amorphous SiO2 with 4.1 OH per nm², etch step (*O)3SiCl + HCl(g) + H2O(g) → (*O)2SiCl2 + *OH + H2O(g) (HCl breaking the Si-O back bond, with H2O as the proton's relay), at the Si that starts bonded to O at 1.60, O at 1.62, O at 1.64 and Cl at 2.04 Å, whose 1.64 Å bond breaks, 1.45 nm² cell by r²SCAN+rVV10 (remark: one patch of a glass that a learned potential made; one site of one small amorphous model; the reference surface relaxed to a lower form; the surface is metastable, as it has a lower form; charges from the smooth valence density) -> Bader charge of the reacting Si atom at the transition state 3.11 e, Bader charge of the reacting Cl atom at the transition state -0.72 e